At the PBEsol+SOC level, the (11-20) surface of UPt (R-3m) (4.3 Å film) shows a γ_surf of 2.0 J m⁻².
Experiment gives bulk MnSe (NaCl type, Fm-3m) a band gap of 2.5 eV. According to DFT-PBEsol, the (11-20) surface plane of MnSe (manganese(II) selenide) (P63/mmc) (3.8 Å thin film) (remark: not the ground state) has a computed band gap of 0.0 eV.